crystal; space group; system; theory; remark; formation energy [eV]
Cd8S5Te3; Cm, No. 8; neutral sulfur monovacancy (site 4 of 5), 32-atom cell, from the pure elements; rev-vdW-DF2; doubtful: it includes the strain energy of another functional's geometry; 2.65
WIr2Rh; Amm2, No. 38; neutral rhodium-on-tungsten antisite defect (site 2 of 2), 32-atom cell, from the pure elements; DFT-r2SCAN; -; 1.67
SnGeSi2O8; P-4; neutral Sn-on-Si antisite, 24-atom cell, from the pure elements; DFT (LDA); doubtful: it includes the strain energy of another functional's geometry; 4.80
YAuSi; P6_3mc, No. 186; neutral gold monovacancy, 24-atom cell, from the pure elements; DFT-PBEsol; -; 2.03
Fe6PdNi5; Cmmm, No. 65; neutral oxygen interstitial defect, 36-atom cell, from the pure elements; DFT-r2SCAN; doubtful; 0.93
Zr2ZnSi; Amm2; neutral Zr vacancy (next to 3 Si and 4 Zn), 28-atom cell, from the pure elements; DFT-r2SCAN; -; 3.82
Ti4Mo3Al9; P4/mmm, No. 123; neutral molybdenum monovacancy (site 2 of 2), 32-atom cell, from the pure elements; DFT-HSE06; doubtful: it includes the strain energy of another functional's geometry; 1.47
Cs5AgO2Te; P4/mmm, No. 123; neutral oxygen monovacancy, 36-atom cell, from the pure elements; DFT-PBEsol; -; 3.44
Sc2In3GaN6; Pm, No. 6; neutral nitrogen monovacancy (next to 5 In and 1 Sc), 24-atom cell, from the pure elements; DFT-r2SCAN; -; 2.11
Ti4Ir3; P-1, No. 2; neutral iridium monovacancy (site 3 of 3), 28-atom cell, Ti-rich; DFT-r2SCAN; -; 0.27
V2Ti2MoC5; R3m; neutral Ti-on-V antisite (site 2 of 2), 40-atom cell, from the pure elements; SG4; doubtful: it includes the strain energy of another functional's geometry; -0.88
Cd4SnGeO8; C2/m; neutral O vacancy (next to 3 Cd and 1 Sn), 28-atom cell, from the pure elements; DFT-PBEsol; -; 2.92
Ba2CuBiO6; I4/mmm, No. 139; neutral bismuth monovacancy, 40-atom cell, from the pure elements; rMS-RPBEl; doubtful: it includes the strain energy of another functional's geometry; 6.51
Pd14InSb; P4/mmm, No. 123; neutral indium-on-palladium antisite defect (site 2 of 5), 32-atom cell, from the pure elements; PET-OMat-S (machine-learned potential); -; -1.63
LaHfNO2; I212121; neutral N vacancy, 30-atom cell, from the pure elements; SevenNet-l3i5+D3(BJ) (machine-learned potential); -; 4.65
In8Te3Se2S3; Cm, No. 8; neutral indium-on-tellurium antisite defect (site 1 of 3), 48-atom cell, from the pure elements; PET-OMat-S (machine-learned potential); -; 0.53